Simulation summary

ωB97M-V/C-PCM//B3LYP-D4 gives the aqueous cleavage of the Si-Ge bond of SiF3-Ge(SiH3)3 (a cluster model of SiGe) by water (3 further explicit waters, in pure water, associative path) (remark: this method missed its lab check; in ωB97M-V/SMD it lies below a neighboring minimum, so is no barrier from that side) a Gibbs energy of the third transition state relative to the separated reactants (H transfer, 25 °C) of 46.3 kJ/mol.